Computed values

Within DFT-r2SCAN, diffusion of the interstitial C along the coincidence interface of tetragonal MoSi2(110) with Ti(0001) (matched at 4:9 surface cells, rotated by 0.1°, Ti strained by 2.8% and 2.5%) (remark: this method missed its lab check; an idealized interface; the defect probably lies lower away from the interface) is found to have an E$_{seg}$ relative to the same defect in bulk MoSi$_2$ (negative = bound) of -5.24 eV.

an O vacancy with added 2 F near the interface of amorphous Hf0.5Zr0.5O2 on amorphous SiO2 (1.2 Å into the amorphous Hf0.5Zr0.5O2 from interface 1) was studied in HISS (remark: one site in one model; includes a wider rearrangement of the stack; not checked against measurements), where its total detachment energy of 2 F to free atoms at unchanged charge state 0 equals 12.34 eV and its total binding energy with respect to 2 isolated F atoms (positive = stable), Fermi level at the a-Hf$_{0.5}$Zr$_{0.5}$O$_2$ conduction band edge equals 12.34 eV.

Within RPBE//rev-vdW-DF2, HN(CH$_3$)$_2$ on a ScSi(010) surface terminated by both Sc and Si atoms (indexed with c < a < b) (remark: the same calculation in rev-vdW-DF2 missed its lab check on binding energies) is found to have a Gibbs adsorption energy within the harmonic approximation at 200 °C and 10 Pa of 0.71 eV, a Gibbs adsorption energy within the harmonic approximation at 300 °C and 10 Pa of 0.95 eV and a Gibbs adsorption energy within the harmonic approximation at 400 °C and 10 Pa of 1.19 eV.

Within DD-r²SCAN, the Cl$_\text{C}$ defect in 3C-SiC (net spin 1 μB at charge +2 and 0 μB at charge +1) (remark: such barriers missed their lab check, and real ones can be far lower) is found to have an electron capture barrier E$_b$ (classical, CCD, initial charge state q = +2) of 0.51 eV and a Marcus barrier for electron capture in charge state +2 of 0.47 eV.

HF$_2$⁻-mediated Sn–O bond scission in the SnO$_2$ model cluster Sn(OH)$_3$-OSn(OH)$_3$ in water (4 further explicit waters, etchant at 1 mol/L, a path on which the metal first binds the new group) was studied in ωB97M-V/SMD//B3LYP-D4 (remark: this method missed its lab check; includes the metal's uptake of water; the metal may hold too few waters; forms with a further bridge, which can be much lower, were left out), where its relative Gibbs energy of the pre-reactive complex (25 °C, separated reactants as zero) equals -95.1 kJ/mol, its activation free energy ΔG‡ from the isolated reactants to TS1 at 25 °C (H transfer with formation of the Sn-F bond) equals -75.0 kJ/mol, its free energy of intermediate 1 (bond not yet cleaved, new ligand other than water bound to the metal) at 25 °C with respect to the separated reactants equals -134.1 kJ/mol, its free energy of the second transition state (Sn–F bond formation and hydrogen transfer) with respect to the isolated reactants at 25 °C equals -96.2 kJ/mol, its Gibbs free energy change at 25 °C from the separated reactants to the second intermediate, with the bond intact and a new non-water ligand on the metal center equals -154.9 kJ/mol and its relative Gibbs energy of TS3 (Sn-O scission, 25 °C, separated reactants = 0) equals -102.7 kJ/mol.

A nearest-neighbor P$_\text{N}$–H$_\text{i}$ pair in wurtzite GaN (net spin 1 μB at charge 0 and 0 μB at charge -1, in a metastable form at charge -1) was studied in DD-r²SCAN (remark: one charge is never the lowest (negative U)), where its (1-/0) acceptor level above the valence band equals 2.60 eV and its (1-/0) acceptor level below the conduction band equals 1.09 eV.

gaseous AlCl3(PH3) (name: trichloro(phosphine)aluminium) was studied in binary-encounter-Bethe (BEB) theory on G0W0 levels//ωB97X-D3(BJ) (remark: not checked against measurements), where its Maxwellian electron-impact ionization rate coefficient at T$_e$ = 2 eV equals 3.4e-16 m³/s, its Maxwellian electron-impact ionization rate coefficient at T$_e$ = 3 eV equals 3.4e-15 m³/s, its Maxwellian electron-impact ionization rate coefficient at T$_e$ = 5 eV equals 2.4e-14 m³/s and its Maxwellian electron-impact ionization rate coefficient at T$_e$ = 10 eV equals 1.3e-13 m³/s.

Within r²SCAN ΔSCF on r²SCAN+rVV10 geometries, a C atom (in CH6AlN2; bonded to 3 H and Al) of the adsorbed product of the step N-AlMe2* + N2H4 → N-AlMe(NHNH2)* + CH4 (earlier: AlMe3 monomer binds at N-H and loses Me as CH4) on AlN(10-10), with one NH2 on each top Al and one H on each top N (coverage 1.08 per nm²) (remark: its lab check passed, but had no case like this; the product may have lower forms) is found to have an E$_B$(C 1s) (adsorbate-free surface E$_{vac}$ = 0, calibrated to one experimental line) of 287.83 eV.

Within rev-vdW-DF2, P in-diffusion at Si-terminated Mo$_3$Si(110) (1.5 P atoms/nm², from its most stable site on the surface to that up to 2.15 Å deep) (remark: not checked against measurements; the saddle leads to a state with a displaced host atom) is found to have a ZPE-uncorrected overall barrier of 2.96 eV, a ZPE correction to the activation energy of 0 eV and a kinetic prefactor (300 °C) of 1.6e+12 s⁻¹.

The etch step (*Ge)(*GeH)2Ge(OH) + HF(g) → (*Ge)(*GeH)GeF(OH) + *GeH2 (HF breaking the Ge-Ge chain bond) on Ge(110):H (1 H per top Ge) (1.36 nm² cell) was studied in transition-state theory on HSE06-D3(BJ)//r²SCAN+rVV10 with a ωB97M-V cluster correction (remark: r2SCAN+rVV10 missed its lab check on barriers), where its log₁₀[r(1 Torr, 25 °C)/s⁻¹] for reaction from the gas phase (r per free site) equals -27.6, its log₁₀[r(1 Torr, 250 °C)/s⁻¹] for reaction from the gas phase (r per free site) equals -14.6, its log₁₀[r(1 Torr, 600 °C)/s⁻¹] for reaction from the gas phase (r per free site) equals -7.6, its log10 of the elementary-step rate constant in s⁻¹ from the adsorbed state at T = 25 °C equals -25.8, its log10 of the elementary-step rate constant in s⁻¹ from the adsorbed state at T = 250 °C equals -9.5 and its log10 of the elementary-step rate constant in s⁻¹ from the adsorbed state at T = 600 °C equals -0.8.

Within r²SCAN ΔSCF on r²SCAN+rVV10 geometries, a surface In atom (bonded to 3 P, and to Ru of the adsorbate; 0.2 Å below the adsorbate-free surface's top heavy atom) beside reacted RuO4 (split into O3Ru (on In and P) and O (on In and P)) on clean InP(110) slab (coverage 0.68 per nm²) (remark: its lab check passed, but had no case like this; other products may be lower) is found to have an In 3d5/2 binding energy shift relative to the substrate peak of -0.48 eV, an In 3d5/2 initial-state shift vs. the substrate line of -0.57 eV and a final-state relaxation term in BE(In 3d5/2) − BE(substrate In 3d5/2) of 0.09 eV.

Within rev-vdW-DF2, the reaction MoOCl4(g) + 3 HCOOH(g) → Mo(s) + 3 CO2(g) + 4 HCl(g) + H2O(g) (remark: this method missed its lab check, putting depositions too far uphill) is found to have a ΔE$_{el}$ for the reaction of 0.84 eV, a free energy change of the reaction at 200 °C, 1 bar of each gas of -1.94 eV, a free energy change of the reaction at 300 °C, 1 bar of each gas of -2.44 eV and a free energy change of the reaction at 400 °C, 1 bar of each gas of -2.94 eV.

An In atom (bonded to 5 O; to 6 O without the defect; 2.85 Å from the defect) at an O vacancy with one H 2.6 Å away (charge -1; as H on metal; the missing O was bonded to 3 In and 1 Zn; the metals nearest to the vacant site are Ga at 1.7 Å, In at 1.7 Å, In at 2.5 Å, In at 2.9 Å and Zn at 3.2 Å) in amorphous In-Ga-Zn oxide (In:Ga:Zn = 4:1:1) was studied in HSE06 on r²SCAN geometries (remark: such values missed their lab check, which had only other elements; a learned potential made the glass; metals trap two of the electrons, and in HSE06 such forms are almost never as stable as charge +1), where its ¹¹⁵In nuclear quadrupole coupling constant (C_Q) equals 301 MHz.

BF$_3$ adsorbed on low-cristobalite SiO$_2$(101) with a surface F density of 4.9 nm⁻² (coverage 0.61 per nm², intact) was studied in r²SCAN+rVV10 (remark: not checked against measurements), where its adsorption energy (negative if bound) equals -0.30 eV.

Within optB86b-vdW on r²SCAN geometries, the K$_\text{Si}$ defect in WSi$_2$ in I4/mmm (remark: not checked against measurements; may not be converged with the cell's size) is found to have a K impurity formation energy, referenced to bulk K and bulk Si of 6.45 eV.

The band of the antisymmetric C-H stretch of CH3 bonded to Si (4 modes per cell) at the reacting site after the step SiMe3* → SiMe2* + Me* (earlier: SiMe3(NMe2) dissociates at its bond to NMe2) on pristine Ir(111) (1.0 nm² cell) was studied in r²SCAN+rVV10 (remark: the product may have lower forms), where its d$_{avg}$ of the bonds involved in the stretching mode equals 1.096 Å and its axial component of the bond's Cartesian interatomic force constant equals 29.5 eV/Å².

Within rev-vdW-DF2, an ordered monolayer of the phosphonic acid C12H27O3P (R-PO(OH)2 → RPO3H* + ½ H2, R = dodecyl) on bare Re(0001) (5.08 molecules per nm², 1 per cell) (remark: this kind of calculation missed its lab check; such tilts were far too large) is found to have a chain tilt angle from the surface normal of 32 degrees.

Within rev-vdW-DF2, dissociation of adsorbed Co(CH$_3$N(CH$_2$)CH$_2$CH$_2$N(CH$_3$)CH$_3$) into adsorbed Co and adsorbed CH$_3$N(CH$_2$)CH$_2$CH$_2$N(CH$_3$)CH$_3$ on Co/Si-terminated CoSi$_2$(110) (remark: this method missed its lab check; an earlier saddle may be higher) is found to have an activation barrier relative to the adsorbed reactant of 0.50 eV.

A nearest-neighbor Nb$_\text{Sn}$–V$_\text{Sn}$ pair in rutile SnO$_2$ (in its lowest form at each charge) was studied in DFT-HSE06 (remark: the supercell may bias an open shell's anisotropy; not checked against measurements), where its formation energy relative to the unstrained crystal at -1.5% hydrostatic volume strain, charge -2, Fermi energy at the valence band edge equals 121 meV, its formation energy relative to the unstrained crystal at +1.5% hydrostatic volume strain, charge -2, Fermi energy at the valence band edge equals -144 meV, its formation enthalpy change of the defect in charge state -2 with -2% equibiaxial strain in the (001) plane, Fermi energy at the valence-band edge equals 324 meV, its formation enthalpy change of the defect in charge state -2 with +2% equibiaxial strain in the (001) plane, Fermi energy at the valence-band edge equals -403 meV, its E$_{form}$(ε = -1%) − E$_{form}$(ε = 0), uniaxial σ ∥ [100], q = -2, E$_F$ = E$_V$, lowest-energy orientation equals 33 meV and its E$_{form}$(ε = +1%) − E$_{form}$(ε = 0), uniaxial σ ∥ [100], q = -2, E$_F$ = E$_V$, lowest-energy orientation equals -45 meV.

cyclo[C(CCH)CCHCHCH] adsorbed on Rh(211) precovered with 15.0 O per nm² (1.07 nm² cell) was studied in RPBE//rev-vdW-DF2 (remark: the same calculation in rev-vdW-DF2 missed its lab check on clean surfaces; the surface itself rearranges; the search may have missed a lower arrangement of the layer), where its E$_{form}$ using CH$_4$ gas and H$_2$ gas as references equals 12.63 eV and its ΔΔE_ads vs. clean surface (positive = weaker binding) equals 3.33 eV.

Within r²SCAN+rVV10, the band of the antisymmetric deformation of CH3 bonded to N (the lower in wavenumber of 2 such; 2 modes per cell) at the reacting site before the step NMe2* + H* → HNMe2 (earlier: HNMe2 dissociates at a bond to H) on pristine Ru(0001) (1.0 nm² cell) (remark: not checked against measurements) is found to have an IR band intensity per simulation cell (electric field along the surface normal) of 0.0 km/mol.

Within DFT-HSE06, the Ag$_\text{Hf}$ defect in HfZrO$_4$ in Pc (polar orthorhombic phase, Hf and Zr in alternate (001) planes, charge -2, spin 1/2, about C1 symmetry, nucleus: O with 1 Hf at 2.12 Å, 2 Zr at 2.14 to 2.21 Å and 1 Ag at 2.28 Å, 2.28 Å from the atom with the most spin) is found to have a site-projected net spin of p character (PAW sphere) of 0.080 electrons.

O interstitial defect in the vicinity of the monoclinic HfO$_2$(001)/a-SiO$_2$ interface (6.3 Å into the monoclinic HfO2 from interface 1, bonded to 3 Hf + 1 O at charge +2, bonded to 3 Hf at charge -2) was studied in TASK (remark: one site in one model; the same calculation in HSE06 missed its lab check), where its effective U for charge state +1 equals -0.41 eV and its effective U for charge state 0 equals 1.43 eV.

Within RPBE on r²SCAN geometries, lithium in place of an nickel atom in amorphous Ni$_{50}$Ta$_{50}$ (mean over sites) (remark: not checked against measurements; a learned potential made the glass; only 2 sites gave a value; sites were chosen for an easy hop of the host's atom) is found to have a solute–vacancy binding energy for an adjacent Ni vacancy (positive = attraction) of -0.25 eV.